{"compound": "Pr2O3", "space_group": "P-3m1", "system": "+1% uniaxial strain along [0001], other dimensions held", "method": "DFT-PBEsol", "density of states within about 0.2 eV of the Fermi level [states/eV per atom]": 2.266, "spin polarisation near the Fermi level [%]": 100, "largest spin moment on one atom [μB]": 1.859, "energy relative to the unstrained cell [meV/atom]": 0.556, "uniaxial stress, positive in tension [GPa]": 1.484}